Computed values

orthorhombic Sc5GaN6 (No. 47), C_{N} center (site 2 of 4), site fraction 1/24
functional: r²SCAN
lattice constant a: 3.158 Å
lattice constant b: 4.496 Å
lattice constant c: 9.420 Å
mean distance from the doped site to its 6 nearest neighbours: 2.232 Å
change in volume per atom: 0.602 %

tetragonal Rb2RuCl5Br (100) (No. 107), slab thickness = 7.0 Å
functional: HSEsol
calculated band gap: 1.64 eV

MgPbSSe (P-6m2), (11-20) surface, 4.0 Å film
functional: SCAN+rVV10
remark: doubtful: it includes the strain energy of another functional's geometry
surface energy: 0.29 J/m²

half-Heusler GdPdBi (110), slab thickness = 11.8 Å
functional: GGA-PBEsol
net moment: 2.33 μB per atom

monoclinic NbMoSe2Te2 (No. 8), two-dimensional crystal, 2-layer stack
functional: r2SCAN+D3(BJ)
mean distance to the nearest neighbour: 2.611 Å
height between the outermost atoms: 10.14 Å
mean spacing of the layers: 6.612 Å

TaAu5 (P-62m), (10-10) surface, 17.1 Å film
functional: r²SCAN
density of states within about 0.2 eV of the Fermi level: 0.476 states/eV per atom

CdHg4Se2Te3 (R3m), (11-20) surface, 4.5 Å film
functional: GGA-PBEsol
calculated smallest direct gap: 1.307 eV

Ag3Cu7 (P4mm), (110) surface, 3.9 Å film
functional: MACE-MPA-0 (machine-learned potential)
surface energy: 1.09 J/m²

tetragonal La4Cu2O (100) (No. 139), slab thickness = 7.4 Å
functional: r2SCAN+rVV10
density of states within about 0.2 eV of the Fermi level: 1.110 states/eV per atom

triclinic TaMoS3Se (No. 1), W_{Mo} center (next to 3 S and 3 Se), site fraction 1/4
functional: optB88-vdW
density of states within about 0.4 eV of the Fermi level: 0.517 states/eV per atom

Hg2Zn3S3Se2 (R3m), neutral Zn interstitial, 40-atom cell
functional: r2SCAN+D3(BJ)
calculated gap between filled and empty levels: 0.174 eV

Hf4MoPd3 (P4/mmm), neutral Hf vacancy (8-fold site), 32-atom cell, from the pure elements
functional: r2SCAN+SOC
remark: doubtful: it includes the strain energy of another functional's geometry
defect formation energy: 1.69 eV